Computed values

Crystal; System; Functional; Remark; Trap level Et(+1/-1) above EV of monoclinic ZrO2 [eV]
interstitial-type H defect near the interface of a monoclinic ZrO2(001) layer on non-crystalline SiO2; d = 0.1 Å from interface 1 into a-SiO2, bonding: 1 O (q = +1), 1 Si + 1 Zr (q = -1); HISS; "one site in one model; the same calculation in HSE06 missed its lab check"; 5.19